Simulation summary

According to DFT (r2SCAN), TbMn4Al8 (I4/mmm) (remark: 4f moments left out) has a net spin moment of 0.00 μB per atom. At the DFT (r2SCAN) level, Hf3Cu4Si4 (Immm) shows a modulus of elasticity in shear of 94 GPa and a Young's modulus (Y) of 236 GPa. At the DD-r2SCANH with spin-orbit coupling level, tetragonal InAg2BSe4 (I-4) shows a DD-r2SCANH minimum direct gap minus fundamental gap of 0.06 eV. According to r2SCAN+rVV10, the (210) surface of Zn2TeS (Pna21) has an ionisation energy of 5.91 eV. Experiment gives RuSi (phase not stated) a formation enthalpy of -15.9 kcal/mol, or -0.345 eV/atom (298 K). At the hybrid DFT (HSE06) level, FeSi-type ruthenium monosilicide shows a ΔE_f of -0.86 eV/atom. According to hybrid DFT (HSE06), monoclinic indium aluminum oxide InAlO3 (C2/m) has a volume of 11.8 Å^3/atom. According to DFT (r2SCAN), a monoclinic Zr8ON2(001) slab (C2/m) has an electron work function of 3.78 eV. According to DFT (r2SCAN), orthorhombic Ru2NaGeN (Cmcm) has a net spin moment of 0.00 μB per atom.